Relaxed structures from a DFT study of interstitial Cl near the interface of amorphous HfO2 on amorphous InGaZn4O7

They can include metastable forms and reference structures, such as a clean host or a free molecule. Learned potentials proposed many of the starting structures, and made any amorphous part.

A periodic cell (ClGa22Hf80In22O314Zn88, net moment 1 μB), relaxed in HSE06:
527
Lattice="11 11 0 -11 11 0 0 0 26.5684" pbc="T T T"
O -6.627 8.605 0.073
O 7.463 8.816 0.136
O 4.573 8.605 0.18
O 2.985 6.501 0.504
O -0.204 18.284 0.53
O 0.041 7.176 0.575
O 2.875 17.505 0.615
In 1.486 13.691 0.74
Zn -3.801 17.92 0.739
In 1.546 2.589 0.822
O -4.273 8.946 0.937
O -1.301 9.514 0.942
Zn 0.047 10.913 0.938
O 1.845 10.053 0.974
Zn -3.684 7.096 1.133
Zn -10.882 10.935 1.074
O -1.293 20.665 1.097
Zn 2.645 8.348 1.23
O -4.876 5.538 1.331
O -9.136 10.035 1.284
Zn 6.073 12.832 1.288
O -4.953 16.473 1.284
O 1.356 4.551 1.405
Zn -8.166 8.406 1.373
Zn 3.419 11.248 1.381
Zn -5.071 12.766 1.395
O 1.21 15.6 1.381
O 5.48 10.788 1.515
O -5.839 10.964 1.492
In -3.064 10.477 1.596
In 7.848 10.512 1.586
Zn 4.372 17.073 1.927
O -0.066 1.715 2.008
Zn 4.333 6.088 1.956
O -0.086 12.64 1.981
O 7.929 12.579 1.978
Zn -7.683 11.083 2.1
Zn -0.828 7.923 2.208
O 2.715 12.847 2.245
O -3.137 12.397 2.3
O -2.377 17.84 2.341
Zn -0.796 19.083 2.256
O -8.339 12.883 2.434
Zn -5.525 9.166 2.536
O -2.09 4.224 2.644
Zn 4.905 9.262 2.642
O -5.527 14.137 2.641
O 5.513 14.097 2.639
Ga -1.666 2.47 2.659
Zn -4.085 4.378 2.704
O -2.105 15.088 2.709
Zn -4.089 15.375 2.682
O -2.573 7.266 2.799
O -6.848 7.819 2.845
O 3.721 7.776 2.82
Ga -1.665 13.341 2.762
Zn 1.487 16.189 3.149
Zn 1.466 5.169 3.181
Cl 6.643 7.828 3.209
O 3.483 5.361 3.614
O -3.986 9.952 3.593
Zn 1.08 12.767 3.606
In 3.776 14.17 3.645
O 3.466 16.393 3.56
Zn 0.985 1.805 3.723
O 0.134 6.537 3.678
In -7.25 14.197 3.715
O 0.112 17.503 3.694
O 7.636 10.515 3.769
O -0.741 9.193 3.946
O -7.001 10.538 3.95
O 4.183 10.488 4.019
O -0.815 20.131 3.999
In -1.962 5.724 4.135
In -1.914 16.646 4.147
O 1.761 14.478 4.307
O -1.123 1.915 4.431
O 1.697 3.528 4.38
Zn -2.822 8.675 4.441
Zn -5.244 11.236 4.416
Zn 5.921 11.317 4.402
Zn 9.546 11.024 4.469
O -0.999 12.857 4.495
O -3.908 4.869 4.629
O -3.885 15.876 4.617
Ga 3.578 18.022 4.597
O 2.166 19.37 4.59
Ga 3.468 6.976 4.669
Zn -0.912 10.954 4.716
Ga 0.379 7.977 4.816
O 2.15 8.409 4.761
Ga 0.391 18.959 4.814
Zn 8.201 8.897 4.864
O 1.418 11.356 5.039
Ga -8.25 10.05 5.148
O -9.609 11.37 5.073
O -6.007 13.074 5.068
O 4.991 13.071 5.063
Ga 2.841 10.068 5.159
Zn -4.629 14.356 5.476
Zn 6.342 14.369 5.502
O -2.737 7.193 5.678
O -5.968 7.396 5.668
O 4.949 7.361 5.721
O -2.685 18.156 5.659
Zn 1.088 15.641 5.825
Zn 1.025 4.651 5.866
O -0.971 4.955 5.855
O -0.927 15.927 5.872
Zn -4.525 17.151 6.016
Zn -1.449 3.052 6.069
Zn -4.499 6.153 6.064
O -2.128 10.415 6.117
Zn -1.406 14.025 6.096
O 2.361 6.067 6.201
O 8.881 10.37 6.221
O 2.406 17.064 6.168
O -5.021 10.843 6.405
O 6.026 10.827 6.401
Ga 1.199 1.332 6.63
O 0.05 7.916 6.617
Ga 1.239 12.348 6.61
O 0.109 18.904 6.621
O -3.221 13.414 6.725
O 7.766 13.407 6.748
Zn 5.278 8.944 6.838
Zn -5.702 8.954 6.817
Zn -6.335 12.319 6.802
Zn 4.691 12.282 6.795
O 0.457 2.977 6.897
O -7.726 9.521 6.884
O 3.342 9.592 6.91
Ga -3.346 11.505 6.948
O 0.524 13.997 6.883
O -5.625 15.526 6.878
O 5.37 15.523 6.902
Ga 7.66 11.51 7.009
In -1.555 6.556 7.328
In -1.525 17.542 7.342
Zn -0.837 9.578 7.363
O 2.872 12.17 7.44
Zn -0.731 20.57 7.388
Zn 3.724 5.34 7.452
O -8.146 12.152 7.452
Zn 3.711 16.326 7.455
Zn 2.015 18.684 7.544
Zn 1.958 7.67 7.561
O 0.137 0.303 7.723
O 0.122 11.314 7.658
O -3.362 5.53 8.005
O -3.345 16.527 8.007
O -4.737 8.332 8.414
O 6.28 8.33 8.412
In -4.406 14.686 8.421
In 6.584 14.68 8.44
Ga -8.329 10.474 8.496
Ga 2.685 10.48 8.502
O 5.261 13.03 8.525
O -5.745 13.054 8.523
Zn 0.637 3.888 8.688
O -0.312 5.579 8.719
O -1.648 8.413 8.746
Zn 0.661 14.896 8.684
O -0.298 16.576 8.74
O -1.629 19.395 8.743
O 3.466 6.903 8.754
O 1.452 9.126 8.839
O -3.324 11.265 8.755
O 7.686 11.27 8.804
O 3.478 17.895 8.756
O 2.602 4.17 8.896
O 2.615 15.172 8.908
O 1.455 20.112 8.863
Zn -7.683 13.378 9.212
Zn 3.325 13.377 9.205
Ga 0.255 11.937 9.401
Ga 0.267 0.934 9.453
In -4.25 6.503 9.607
O -6.805 10.254 9.635
Zn -5.257 11.544 9.62
In -4.236 17.496 9.609
Zn -6.434 8.315 9.661
Zn 4.57 8.311 9.661
O 4.191 10.251 9.659
Zn 5.735 11.545 9.661
O -0.3 2.605 9.811
In -3.318 9.365 9.829
In 7.692 9.357 9.835
O 2.045 11.797 9.834
O -0.298 13.608 9.784
O -8.941 11.795 9.86
O -5.64 15.953 10.039
O 5.36 15.952 10.057
In -0.11 8.967 10.255
In -0.108 19.944 10.269
In 3.301 5.557 10.406
O -0.892 10.921 10.358
O 10.125 10.897 10.387
Zn -2.732 12.368 10.435
O -3.623 14.145 10.408
O 7.362 14.147 10.419
In 3.304 16.561 10.418
Ga -0.704 5.94 10.45
Zn 8.257 12.375 10.46
Ga -0.702 16.926 10.469
O -2.545 6.128 10.865
O 6.221 8.045 10.917
O -4.768 8.052 10.923
O -2.543 17.115 10.882
O 0.521 7.167 11.026
O -6.934 13.146 11.05
O -4.083 11.027 11.108
O 6.916 11.018 11.131
O 4.056 13.143 11.051
O 0.515 18.154 11.068
Zn -5.43 14.392 11.35
Zn 5.557 14.394 11.371
O -2.018 8.906 11.494
O -2.025 19.888 11.497
Zn -2.545 4.288 11.617
O -7.253 7.325 11.579
O 3.739 7.311 11.588
In -7.654 11.025 11.551
In 3.325 11.027 11.557
Zn -2.542 15.272 11.635
O -0.525 4.58 11.702
Zn -0.221 13.627 11.742
O -0.521 15.565 11.716
Zn -0.229 2.641 11.768
O -9.401 9.905 11.987
O 1.569 9.906 11.96
O 2.427 4.723 12.14
Zn 2.025 8.042 12.094
Zn 2.036 19.04 12.116
Zn 9.468 10.641 12.249
O 2.428 15.733 12.155
Zn -1.525 10.646 12.253
O -1.897 12.615 12.305
O 9.097 12.618 12.307
Zn -8.245 13.718 12.407
Zn 2.747 13.727 12.414
Zn -2.712 7.415 12.509
Zn -2.701 18.4 12.526
Ga -5.816 8.017 12.576
Ga 5.18 8.012 12.573
O -6.241 9.814 12.625
O 4.74 9.807 12.623
O 1.036 1.891 12.979
Zn -4.567 10.813 12.965
Zn 6.405 10.817 12.975
O 1.027 12.889 12.979
Zn 0.606 5.468 13.06
Zn 0.598 16.475 13.075
O -5.829 15.008 13.191
O 5.146 15.008 13.21
O -4.466 7.03 13.406
O 6.535 7.022 13.405
O -2.806 4.109 13.534
O -7.263 11.983 13.462
O 3.724 11.981 13.464
O -2.784 15.111 13.561
O 1.439 7.155 13.705
Zn -9.931 10.881 13.718
Zn 1.052 10.883 13.71
O 1.466 18.152 13.732
Zn 3.514 4.988 13.781
O -4.419 12.627 13.831
O 6.56 12.631 13.832
Zn 3.486 15.991 13.821
Zn -4.495 5.103 13.945
O -1.456 6.676 13.853
O -0.795 9.982 13.915
Ga -2.693 13.283 13.882
Ga 8.285 13.286 13.878
O -1.434 17.676 13.874
O -0.78 20.98 13.892
Zn -4.475 16.092 13.959
Zn -0.252 8.115 14.309
O -3.812 9.587 14.309
O 7.182 9.582 14.294
Zn -0.224 19.125 14.306
O 2.949 3.178 14.439
O 2.927 14.173 14.441
O -0.053 4.287 14.613
O -6.487 8.145 14.641
O 4.513 8.145 14.634
Zn -6.91 10.278 14.589
Zn 4.076 10.277 14.591
O -0.049 15.302 14.647
Hf -6.171 13.224 14.695
Hf 4.81 13.227 14.708
O -8.777 9.743 14.929
O 2.206 9.732 14.89
Hf 1.114 2.688 15
Hf 1.095 13.678 15.012
O 9.331 12.531 15.187
O -1.655 12.557 15.213
Hf -1.734 5.252 15.295
Hf -1.707 16.278 15.346
Hf 2.575 7.714 15.376
Hf -2.235 10.289 15.43
Hf 8.762 10.314 15.388
Hf 2.595 18.718 15.416
O 3.061 5.751 15.489
Hf -4.475 7.841 15.526
Hf 6.52 7.844 15.508
O 3.056 16.75 15.542
O -3.746 5.885 15.593
O -10.017 11.849 15.608
O 0.972 11.832 15.602
O -3.724 16.901 15.605
O -6.216 11.681 16.02
O 4.777 11.671 16.022
O -5.915 14.779 16.045
O 0.641 7.917 16.114
O -2.528 8.33 16.139
O 5.047 14.76 16.075
O 0.651 18.926 16.126
O -2.515 19.337 16.111
O -2.822 3.745 16.199
O -2.8 14.78 16.239
O 7.556 11.446 16.559
O -3.438 11.453 16.576
O -0.724 20.984 16.626
O -0.733 9.956 16.694
O 1.81 3.293 16.822
O 1.807 14.275 16.828
Hf 1.322 10.24 16.867
Hf -9.67 10.262 16.879
O -5.598 6.575 17.02
O 5.38 6.562 16.99
O -5.146 9.101 16.993
O 5.865 9.095 16.987
O -1.21 5.993 17.064
O 2.914 8.742 17.141
O -1.17 17.022 17.144
Hf 3.35 4.62 17.17
O -8.086 8.725 17.197
Hf -2.254 13.081 17.226
Hf 8.74 13.072 17.216
Hf 3.357 15.598 17.213
Hf -4.404 4.707 17.365
Hf -4.42 15.706 17.355
Hf -0.851 7.961 17.502
Hf -0.882 19.032 17.458
Hf -5.155 11.054 17.676
Hf 5.853 11.06 17.676
O -0.759 3.485 18.039
O -9.055 11.677 18.104
O 1.929 11.653 18.101
O -0.751 14.484 18.063
Hf -6.508 7.902 18.207
Hf 4.471 7.921 18.154
O -0.861 1.006 18.307
O 2.962 6.223 18.347
O -0.864 12.007 18.314
O -3.767 13.845 18.318
O 7.239 13.836 18.31
O 3.022 17.215 18.415
Hf 0.885 2.272 18.524
Hf 0.895 13.259 18.534
O -6.13 15.249 18.5
O 4.902 15.263 18.531
O 0.465 9.257 18.649
O 0.366 20.351 18.648
O -3.312 5.788 18.714
O -3.328 16.811 18.735
O -2.239 19.655 18.893
O -2.201 8.639 18.952
O -6.29 9.87 18.974
O 4.693 9.882 18.95
O -3.545 11.249 19.041
O 7.474 11.251 19.027
O 2.296 3.792 19.202
Hf -1.437 5.093 19.154
O 0.17 6.668 19.191
O -5.933 12.474 19.209
O 5.101 12.477 19.221
O 2.333 14.787 19.19
Hf -1.442 16.082 19.185
O 0.332 17.818 19.365
Hf -1.682 10.596 19.601
Hf 9.34 10.587 19.598
O 5.599 7.374 19.785
O -5.365 7.437 19.88
Hf 1.79 5.666 20.075
Hf -6.846 14.202 20.08
Hf 4.19 14.223 20.119
Hf 1.852 16.638 20.14
Hf -3.351 18.611 20.203
Hf -3.332 7.696 20.332
Hf -3.82 12.974 20.307
Hf 7.202 12.979 20.303
O -2.351 3.601 20.358
O -2.366 14.628 20.381
Hf 1.039 19.72 20.401
O 0.607 1.963 20.523
Hf 1.104 8.87 20.451
O 0.605 12.971 20.525
O 2.686 7.553 20.643
Hf -6.66 10.954 20.575
Hf 4.372 10.974 20.568
O -0.078 4.647 20.747
O -8.613 10.24 20.697
O 2.409 10.354 20.718
O -0.071 15.626 20.74
O 2.72 18.514 20.734
O -2.043 12.135 20.843
O -2.053 6.362 20.943
O 8.961 12.105 20.852
O -1.977 17.398 20.852
O -0.163 10.363 21.058
O -5.124 14.414 21.07
O 5.91 14.414 21.112
O -0.153 21.293 21.077
O 3.529 4.962 21.181
O -7.699 12.64 21.176
O 3.357 12.681 21.196
O -2.654 9.527 21.309
O 8.33 9.463 21.27
O 3.483 15.836 21.309
O -4.861 11.525 21.433
O 6.175 11.497 21.442
Hf -1.008 2.727 21.569
Hf 4.672 7.327 21.631
Hf -1.007 13.732 21.572
Hf -6.313 7.417 21.739
O 4.793 9.382 21.782
O -6.254 9.456 21.916
Hf -9.458 11.698 21.878
O -0.037 7.93 22.032
Hf 1.596 11.811 21.953
O 6.729 7.843 22.067
O -0.086 18.919 22.08
O -4.262 7.99 22.199
O 1.391 5.898 22.316
Hf -0.789 5.876 22.444
O 1.372 16.835 22.355
Hf -0.816 16.863 22.448
Hf 6.684 9.925 22.588
O 5.607 5.842 22.715
O -5.257 5.908 22.666
Hf -4.356 10.055 22.719
O -3.184 13.498 22.666
O 7.848 13.554 22.664
O 1.709 3.17 22.919
Hf -1.034 9.889 22.926
O 1.577 13.988 22.852
Hf -4.476 15.03 22.928
Hf -1.048 20.817 22.948
O -0.2 1.136 22.965
O -0.201 12.118 23.025
Hf 6.508 15.089 22.967
Hf 2.929 4.601 23.118
O -9.661 9.702 23.147
O 1.358 9.73 23.076
O -0.709 3.936 23.193
O -0.792 14.938 23.238
Hf 2.769 15.452 23.212
O -2.823 16.471 23.2
O 3.566 7.425 23.317
Hf 1.548 7.676 23.448
O 3.56 18.432 23.413
O -2.715 5.497 23.472
O 8.284 10.872 23.517
Hf 1.48 18.625 23.508
O -2.685 10.904 23.589
O -6.401 14.418 23.59
O 4.584 14.469 23.609
O -2.099 8.283 23.831
O 2.613 11.767 23.787
O -8.668 11.903 23.812
O -2.32 19.323 23.876
Hf -3.924 17.986 24.014
Hf -3.863 7.101 24.134
O -5.277 11.59 24.23
O 5.707 11.582 24.243
O 5.92 8.813 24.342
Hf 0.513 2.47 24.491
O 0.004 6.76 24.527
O -4.864 8.919 24.509
Hf 0.308 13.557 24.537
O -0.121 17.707 24.451
Hf 7.774 12.512 24.568
Hf -3.27 12.533 24.664
O 2.494 5.745 24.752
Hf -6.969 12.822 24.809
Hf 4.099 12.858 24.83
O 2.376 16.721 24.79
Zn -1.882 4.154 24.885
O -0.254 9.776 24.926
O -3.852 14.619 24.934
O 7.118 14.558 24.947
O -0.394 20.686 24.944
O -1.483 2.139 25.109
Hf -9.24 10.387 25.124
Hf 1.804 10.442 25.107
Zn -2.005 15.523 25.081
O -1.543 13.139 25.246
O -5.4 6.139 25.267
O 5.63 6.146 25.292
O 2.216 8.454 25.256
O 2.352 14.007 25.35
O 2.043 19.352 25.333
Hf -7.119 7.145 25.446
Hf 3.981 7.248 25.395
O 2.4 2.951 25.52
O -0.004 4.141 25.706
Hf -1.138 8.125 25.702
O -7.354 10.991 25.743
O -2.669 17.451 25.71
O -0.095 15.22 25.752
Hf 5.712 10.13 25.9
Hf -1.541 19.278 25.851
O -2.791 7.011 25.953
O 3.75 11.095 25.957
O 0.828 12.048 26.014
O 0.804 0.958 26.054
Hf -5.45 10.179 26.055
Zn -5.194 15.342 26.223
Hf 1.119 5.687 26.313
O -3.743 11.394 26.328
O 7.264 11.434 26.257
Zn 5.878 15.415 26.254
Hf 0.959 16.845 26.322
O -5.936 13.548 26.354
O 5.015 13.644 26.425
